Calculated properties

AlFeMnW (No. 216) (under biaxial strain of +2% in the (001) plane, other dimensions fixed) was studied in optB88-vdW, where its calculated band gap equals 0.00 eV.
L12 Ag$_3$In was studied in HSE12 (remark: without LO-TO splitting), where its top optical phonon equals 146 cm-1.